DFT results

LC-ωPBE-D3(BJ)/SMD//B3LYP-D4 gives the aqueous cleavage of the Sn-O bond of Sn(OH)3-OSn(OH)3 (a cluster model of SnO2) by F⁻ (2 further explicit waters, etchant at 1 mol/L, a path on which the metal first binds the new group) (remark: this method missed its lab check; the change with temperature is unreliable; the metal has fewer neighbors than in many solids, so may react far more easily than its film; the metal may hold too few waters; ωB97M-V's barriers on metals are below measured ones; forms with a further bridge, which can be much lower, were left out) a log10 of the Eyring rate constant per bond (s⁻¹) at 80 °C and 1 M etchant of 6.3.